Calculations on the band of the Si-O stretch of OH bonded to Si (the higher in wavenumber of 2 such; one mode per cell) at the reacting site after the step O-Ru(C5H5)(CO)2* + H2O → O-Ru(OH)(CO)2* + CpH (earlier: RuCpEt(CO)2 binds at O-H and loses Et as C2H6) on OH-terminated α-cristobalite SiO2(101) with 4.9 single Si-OH groups per nm² (cell area 1.6 nm²) with rev-vdW-DF2 (remark: not checked against measurements; the product may have lower forms) yield an IR band intensity per simulation cell (electric field along the surface normal) of 44 km/mol.

Calculations on the band of the antisymmetric Si-C stretch of CH3 bonded to Si (mixed with the rock of CH3 bonded to Si; 2 modes per cell) at the reacting site before the step SiMe3* → SiMe2* + Me* (earlier: SiMe3(NMe2) dissociates at its bond to NMe2) on pristine Al(111) (cell area 1.1 nm²) with rev-vdW-DF2 (remark: not checked against measurements) yield an IR band intensity per simulation cell (electric field along the surface normal) of 1.2 km/mol.

Calculations on the band of the C-H stretch of CH bonded to two C and Co (5 modes per cell) at the reacting site after the step CoCp(CO)2 → Co(C5H5)(CO)* + CO* on pristine Ru(0001) (cell area 1.0 nm²) with rev-vdW-DF2 (remark: not checked against measurements; the product may have lower forms) yield an IR band intensity per simulation cell (electric field along the surface normal) of 0.5 km/mol.

Calculations on the band of the O-H stretch of hydrogen-bonded OH bonded to two Al (the lower in wavenumber of 2 such; one mode per cell) at the reacting site after the step O-H* + MoOCl4 → O-MoOCl3* + HCl on α-Al2O3(0001) (hydroxylated, bridging OH: 15.3 nm⁻²) (cell area 1.4 nm²) with PBEsol (remark: not checked against measurements; the product may have lower forms; rough, from few k-points) yield a sum of the two in-plane components of the infrared intensity per cell of 530 km/mol.

With PBEsol, we obtain for the band of the O-H stretch of weakly hydrogen-bonded OH bonded to three Mg (2 modes per cell) at the reacting site after the step O-H* + Hf(NMe2)4 → O-Hf(NMe2)3* + HNMe2 on hydroxylated MgO(111), with 13.1 bridging OH per nm² (0.9 nm² cell) (remark: not checked against measurements; the product may have lower forms) an IR band intensity per simulation cell (electric field along the surface normal) of 55 km/mol.

Calculations on the band of the wag of NH2 bonded to Si (the lower in wavenumber of 2 such; one mode per cell) at the reacting site after the step N-H* + SiMe3(NMe2) → N-SiMe3* + HNMe2 on fully passivated Si(100)-2×1 with one NH2 on each dimer atom along one side of the row and one H on each along the other (cell area 1.2 nm²) with PBEsol (remark: not checked against measurements; the product may have lower forms; rough, from few k-points) yield a sum of the two in-plane components of the infrared intensity per cell of 430 km/mol.

With PBEsol, we obtain for the band of the in-plane vibration of H bonded to three Mo (mixed with the up-and-down vibration of H bonded to three Mo; 2 modes per cell) at the reacting site after the step OMe* → H2C=O* + H* (earlier: OMe is adsorbed alone) on bare Mo(110) (1.1 nm² cell) (remark: not checked against measurements; the product may have lower forms) an IR band intensity per simulation cell (electric field along the surface normal) of 0.4 km/mol.

With PBEsol, we obtain for the band of the C-C stretch of CH2 bonded to C and Si (mixed with the C-C stretch of CH3 bonded to C; rock of CH3 bonded to C; the lower in wavenumber of 2 such; one mode per cell) at the reacting site after the step N-H* + Si(nPr)(OMe)3 → N-Si(nPr)(OMe)2* + MeOH on (0001) face of beta-Si3N4 carrying 6.0 NH2 sites and 6.0 NH sites per nm² (cell area 1.5 nm²) (remark: not checked against measurements; the product may have lower forms) an IR band intensity per simulation cell (electric field along the surface normal) of 0.4 km/mol.

Calculations on the band of the bend of OH bonded to three La (mixed with the bend of OH bonded to Hf and La; the 2nd highest in wavenumber of 4 such; one mode per cell) at the reacting site after the step O-H* + O-HfCl3* → (O)2HfCl2* + HCl (earlier: HfCl4 binds at O-H and loses Cl as HCl) on hydroxylated hexagonal La2O3(0001) surface with 10.0 OH/nm² (cell area 1.2 nm²) with r2SCAN+rVV10 (remark: not checked against measurements; one of several forms of this termination; the product may have lower forms) yield an IR band intensity per simulation cell (electric field along the surface normal) of 20 km/mol.

With PBEsol, we obtain for the band of the bend of OH bonded to two Hf (the higher in wavenumber of 2 such; one mode per cell) at the reacting site before the step O-H* + InMe3 → O-InMe2* + CH4 on HfO2(-111) (monoclinic, hydroxylated, terminal OH 2.3/nm², bridging OH 2.3/nm²) (cell area 1.3 nm²) (remark: not checked against measurements) an IR band intensity per simulation cell (electric field along the surface normal) of 0.0 km/mol.

Calculations on the band of the antisymmetric C-H stretch of CH3 bonded to Si (6 modes per cell) at the reacting site after the step SiMe3(NMe2) → SiMe3* + NMe2* on pristine Cu(100) (cell area 1.0 nm²) with PBEsol (remark: not checked against measurements; the product may have lower forms) yield an IR band intensity per simulation cell (electric field along the surface normal) of 13 km/mol.

With PBEsol, we obtain for the band of the rock of CH3 bonded to Al (the lower in wavenumber of 2 such; 2 modes per cell) at the reacting site before the step O-H* + O-AlMe2* → (O)2AlMe* + CH4 (earlier: AlMe3 monomer binds at O-H and loses Me as CH4) on amorphous InGaZnO4 with 6.9 OH/nm² (cell area 1.2 nm²) (remark: not checked against measurements; one small patch, and a learned potential made the glass) an IR band intensity per simulation cell (electric field along the surface normal) of 8.2 km/mol.

Calculations on the band of the antisymmetric Al-N stretch of NH bonded to three Al (9 modes per cell) on AlN(10-10) with OH and H coadsorbed one per site on all first-layer Al and N atoms respectively (cell area 0.9 nm²) with PBEsol (remark: not checked against measurements) yield an IR band intensity per simulation cell (electric field along the surface normal) of 4.3 km/mol.

With r2SCAN+rVV10, we obtain for the band of the umbrella of CH3 bonded to Ga (2 modes per cell) at the reacting site after the step GaMe3 → GaMe2* + Me* on pristine Ir(111) (cell area 1.0 nm²) (remark: not checked against measurements; the product may have lower forms) an IR band intensity per simulation cell (electric field along the surface normal) of 6.1 km/mol.

With r2SCAN+rVV10, we obtain for the band of the symmetric Co-F stretch of F bonded to three Co (one mode per cell) at the reacting site after the step MoF6 → MoF5* + F* on pristine Co(0001) (cell area 0.8 nm²) (remark: not checked against measurements; the product may have lower forms) an IR band intensity per simulation cell (electric field along the surface normal) of 2.7 km/mol.